* gaseous Nb(NH2)3, name: triamidoniobium: r2SCAN-D4//ωB97X-D3(BJ) (remark: the singlet is spin-contaminated, so the true gap may differ much) triplet-to-singlet electronic energy change 0.19 eV
* gaseous Bi(OtBu), name: (tert-butoxo)bismuth: r2SCAN-D4//ωB97X-D3(BJ) (remark: the singlet is spin-contaminated, so the true gap is probably about twice this) triplet-to-singlet electronic energy change 0.27 eV
* gaseous NiF(dmamp), name: (1-dimethylamino-2-methyl-2-propoxo)fluoronickel: ωB97M-V//ωB97X-D3(BJ) (remark: the singlet is spin-contaminated, so the true gap may differ much) triplet-to-singlet electronic energy change 0.42 eV
* gaseous CuF(OH)⁺, triplet, cation of: fluoro(hydroxo)copper: ωB97M-V//ωB97X-D3(BJ) (remark: the singlet is spin-contaminated, so the true gap is probably about twice this; a ground state's spin is unsure) triplet-to-singlet electronic energy change 0.04 eV
* gaseous TiF(NH3)⁺, triplet, cation of: amminefluorotitanium: B2GP-PLYP-D3(BJ)//ωB97X-D3(BJ) (remark: the singlet is spin-contaminated, so the true gap is probably about twice this) triplet-to-singlet electronic energy change 0.31 eV
* gaseous IrFCl⁻, triplet, anion of: chlorofluoroiridium: r2SCAN-D4//ωB97X-D3(BJ) (remark: the singlet is spin-contaminated, so the true gap is probably about twice this) triplet-to-singlet electronic energy change 0.39 eV
* gaseous PdO(OH)⁺, triplet, cation of: hydroxooxopalladium: B2GP-PLYP-D3(BJ)//ωB97X-D3(BJ) (remark: the singlet is spin-contaminated, so the true gap may differ much) triplet-to-singlet electronic energy change 0.28 eV
* gaseous Nb(NH2)2⁻, triplet, anion of: diamidoniobium: ωB97M-V//ωB97X-D3(BJ) (remark: the singlet is spin-contaminated, so the true gap is probably about twice this) triplet-to-singlet electronic energy change 0.38 eV
* gaseous MoOFCl, name: chlorofluorooxomolybdenum: ωB97M-V//ωB97X-D3(BJ) (remark: the singlet is spin-contaminated, so the true gap is probably about twice this) triplet-to-singlet electronic energy change 0.27 eV
* gaseous BiI2⁻, triplet, anion of: bismuth diiodide: r2SCAN-D4//ωB97X-D3(BJ) triplet-to-singlet electronic energy change 0.41 eV
* gaseous WS2, name: tungsten disulfide: ωB97M-V//ωB97X-D3(BJ) (remark: the singlet is spin-contaminated, so the true gap may differ much; a ground state's spin is unsure) triplet-to-singlet electronic energy change 0.09 eV
* gaseous RuCl3⁺, triplet, cation of: ruthenium trichloride: PBE0-D3(BJ)//ωB97X-D3(BJ) (remark: the singlet is spin-contaminated, so the true gap is probably about twice this) triplet-to-singlet electronic energy change 0.36 eV